Computed values

Calculations on rhombohedral KTlGa₂Cl₈ (space group #148) with r2SCAN+rVV10 yield a K 3p orbital occupancy per atom of 6.0, a centre of gravity of the occupied K 3p states with respect to the top of the valence band of -11.09 eV, a Tl 6s orbital occupancy per atom of 2.0, a centre of gravity of the occupied Tl 6s states with respect to the top of the valence band of -2.27 eV, a Tl 6p orbital occupancy per atom of 0.6 and a Ga 4s orbital occupancy per atom of 0.8.
With r2SCAN, we obtain for monoclinic V₄W₅Mo (space group #12) a V 3d orbital occupancy per atom of 3.9, an occupied V 3d band centre relative to E_F of -1.52 eV, a W 5d orbital occupancy per atom of 5.0, an occupied W 5d band centre relative to E_F of -2.53 eV, a Mo 4d orbital occupancy per atom of 5.3 and an occupied Mo 4d band centre relative to E_F of -2.44 eV.
Calculations on trigonal MgFeTeO₆ (space group #149) with r2SCAN+U yield a Fe 3d orbital occupancy per atom of 5.6, a centre of gravity of the occupied Fe 3d states with respect to the top of the valence band of -5.75 eV, a Te 5s orbital occupancy per atom of 0.7, a centre of gravity of the occupied Te 5s states with respect to the top of the valence band of -9.63 eV, a Te 5p orbital occupancy per atom of 1.2 and a centre of gravity of the occupied Te 5p states with respect to the top of the valence band of -5.61 eV.
Calculations on trigonal SrCaMg₂In₂ (space group #164) with r2SCAN yield an In 5s orbital occupancy per atom of 1.6, an occupied In 5s band centre relative to E_F of -5.43 eV, an In 5p orbital occupancy per atom of 3.6 and an occupied In 5p band centre relative to E_F of -1.43 eV.
Calculations on orthorhombic SrPtBi₂ (space group #65) with r2SCAN+rVV10 yield a Pt 5d orbital occupancy per atom of 9.2, an occupied Pt 5d band centre relative to E_F of -3.54 eV, a Bi 6s orbital occupancy per atom of 1.8, an occupied Bi 6s band centre relative to E_F of -11.44 eV, a Bi 6p orbital occupancy per atom of 3.6 and an occupied Bi 6p band centre relative to E_F of -3.18 eV.
With r2SCAN+U, we obtain for tetragonal MgInVO₄ (space group #91) an O 2p orbital occupancy per atom of 5.1 and a centre of gravity of the occupied O 2p states with respect to the top of the valence band of -3.94 eV.
With r2SCAN, we obtain for Sr2PtSbO6 (space group C2/m) an O 2p orbital occupancy per atom of 5.1 and a centre of gravity of the occupied O 2p states with respect to the top of the valence band of -2.77 eV.
With r2SCAN, we obtain for monoclinic Zr₂Co₂Ge (space group #15) a Ge 4p orbital occupancy per atom of 3.2 and an occupied Ge 4p band centre relative to E_F of -3.68 eV.